Computed values

According to DD-PBE0 on HSE06 geometries, the boron–vacancy complex (B_Ge–V_Si) in zincblende Si₀.₅Ge₀.₅ [F-43m] (an ordered alloy, charge 0, spin 1/2, about Cs symmetry, nucleus: Ge with 3 Si at 2.39 to 2.40 Å, with the most spin) (remark: the isotropic part lacks core polarization) has an isotropic ⁷³Ge hyperfine coupling a of -131 MHz and an axial ⁷³Ge hyperfine coupling b (A∥ = a + 2b) of -17.8 MHz.